Within r2SCAN, a Ga atom (neighbours O at 1.78, 1.86, 1.88 and 1.93 Å; nearest metal Zn at 2.75 Å) in underdense amorphous InGaZnO₄ of density 5.24 g/cm³ (quenched, defect-free, sample ID 8) (remark: not checked against measurements; a learned potential made the glass) is found to have an initial-state ΔBE(Ga 1s) vs. the Ga mean in the defect-free film of -0.09 eV.